First-principles data

AgCu2PdCl6 in R-3 by r²SCAN+rVV10 => on-site magnetic moment m_Cu -0.05 μB, on-site magnetic moment m_Pd 0.75 μB, on-site magnetic moment m_Cl 0.04 μB
KAgMnI4 in No. 82 by r²SCAN+U+rVV10 shifted to the HSE06 gap => long-wavelength refractive index 1.97, high-frequency dielectric constant 3.86, index of refraction at 589 nm 2.04, long-wavelength refractive-index anisotropy 0.120, birefringence value (Δn) at λ = 589 nm 0.137, ν_d 19
Ca2Ir2In3Ge in Cm by DFT-r2SCAN => plasma energy ħω_p 4.19 eV, rms Fermi velocity ⟨v_F²⟩^(1/2) 5.62 ×10⁵ m/s, bulk resistivity × electron mean free path 16.3 ×10⁻¹⁶ Ω m², lowest free-carrier plasma energy 2.92 eV, maximum Drude plasma frequency 4.87 eV, product of resistivity and electron mean free path along the most favourable axis 12.0 ×10⁻¹⁶ Ω m²
NaZn13 in No. 226 by DFT-r2SCAN => unscreened intraband plasma energy 3.83 eV, lowest plasmon frequency 11.54 eV, −ε_1/ε_2 at 633 nm 0.45, α_s (opaque sample) 29 %, T_lum (film thickness 10 nm) 10 %, mean interband ε″ (800–2500 nm) 60
Pd3Pt2Bi2 in No. 12 by DFT-HSE06 => calculated band gap E_g 0.00 eV
C9H12BIO5 in No. 2 by r²SCAN+rVV10 => average volume per atom 9.8 A^3/atom
K2Cu2TeO6 in No. 12 by r²SCAN+U => magnetic moment 0.00 μB/atom
LaCmO2Br2 in No. 99 by r²SCAN+rVV10 => splitting between the top valence band and the next same-spin band 0.00 eV
ordered Ba0.25Ca0.75Te in No. 194 by r²SCAN+rVV10 => m_e* 0.49 m₀
Fe3Al2Si in No. 164 by DFT-r2SCAN => ε″ (interband, 0.5 eV) 51, ε″ (interband, 0.75 eV) 32, ε″ (interband, 1 eV) 20, ε″ (interband, 1.25 eV) 18, ε″ (interband, 1.5 eV) 17, ε″ (interband, 2 eV) 16
RbPHSe3 in No. 12 by r²SCAN+rVV10 => first-neighbor distance r(H–Se) 1.76 Å, first-neighbor distance r(P–Se) 2.14 Å, first-neighbor distance r(Rb–Se) 3.59 Å
YFe4Al8 in No. 139 by DFT-r2SCAN => Bader volume averaged over Y sites 14.9 Å³, Bader volume averaged over Fe sites 20.2 Å³, Bader volume averaged over Al sites 11.8 Å³
Ca2Ag7Al3 in No. 10 by DFT-r2SCAN => hyperbolic bandwidth 0.00 eV, mean interband ε″ (800–2500 nm) 34
NaTl2InCl4 in P2/m by r²SCAN+rVV10 => Tl 6s electron count per atom (filled states) 1.9, occupied Tl 6s band centre relative to the VBM -4.79 eV, Tl 6p electron count per atom (filled states) 0.8, In 5s electron count per atom (filled states) 1.9, occupied In 5s band centre relative to the VBM -2.65 eV, In 5p electron count per atom (filled states) 0.8
ZnInAl in No. 11 by DFT-r2SCAN => average volume per atom 20.0 A^3/atom
La2NTe in No. 66 by r²SCAN+rVV10 => 11 component of the elastic stiffness tensor in Voigt notation 71.3 GPa, 12 component of the elastic stiffness tensor in Voigt notation 30.8 GPa, 13 component of the elastic stiffness tensor in Voigt notation 29.6 GPa, 22 component of the elastic stiffness tensor in Voigt notation 80.6 GPa, 23 component of the elastic stiffness tensor in Voigt notation 20.8 GPa, 33 component of the elastic stiffness tensor in Voigt notation 122 GPa